First-principles data

rev-vdW-DF2 gives ZnSnSCl₂ [No. 63] a direction-averaged hole mass m_h (harmonic mean) of 1.433 m_0.
r2SCAN+D3(BJ) gives a 2D sheet of Bi₂SSeI₂ [No. 6] (3 layers) a direction-averaged hole mass m_h (harmonic mean) of 1.273 m_0.
GGA-PBEsol gives a 2D sheet of InTaOBr₄ [No. 5] (2 layers) a direction-averaged hole mass m_h (harmonic mean) of 0.412 m_0.
r2SCAN+SOC predicts that YScIn₂N₄ [No. 11] (remark: doubtful) has a direction-averaged hole mass m_h (harmonic mean) of 0.534 m_0.
r²SCAN gives BaBiAgSSe₂ [No. 63] a direction-averaged hole mass m_h (harmonic mean) of 0.409 m_0.
rVV10 predicts that a sheet of Hf5S7Se3 [Cm] (1 layer) has a direction-averaged hole mass m_h (harmonic mean) of 0.238 m_0.
GGA-PBEsol predicts that a 2D sheet of Pb₄S₂TeSe has a direction-averaged hole mass m_h (harmonic mean) of 0.231 m_0 and a mixing energy relative to isostructural Pb₂SSe and Pb₂STe sheets of 1.197 meV/atom.
rVV10 gives a 2D sheet of In₃GaSe₃S [No. 6] (2 layers) a direction-averaged hole mass m_h (harmonic mean) of 2.467 m_0.
LDA gives Zn₂Ge₃O₈ [No. 12] (remark: doubtful) a direction-averaged hole mass m_h (harmonic mean) of 1.577 m_0.
optPBE-vdW predicts that Mg₂Pb₃S₄Se [No. 166] has a direction-averaged hole mass m_h (harmonic mean) of 0.295 m_0.
r²SCAN gives InAl₄PSb₄ [No. 82] a direction-averaged hole mass m_h (harmonic mean) of 0.238 m_0.
r²SCAN gives SrAgAuSnS4 [C2] a direction-averaged hole mass m_h (harmonic mean) of 0.471 m_0, an isotropic shear modulus μ (Hill approximation) of 9.83 GPa, an E_VRH of 26.83 GPa, an alloy formation enthalpy from the I222 parent compounds SrAu₂SnS₄ and SrAg₂SnS₄ of 3.621 meV/atom, a Poisson's ratio from the Hill-averaged bulk and shear moduli of 0.365 and a polycrystalline longitudinal sound velocity of 2.952 km s⁻¹.